Calculated properties

Compound, Symmetry, Functional, Remark, Maximum zone-center phonon frequency (no LO-TO splitting) [1/cm]
NbZr3C2Ge2, Cmm2, SevenNet-0 (machine-learned potential), without LO-TO splitting, 663
SrSnNb2O6, P4/mmm, MACE-MPA-0 (machine-learned potential), without LO-TO splitting, 546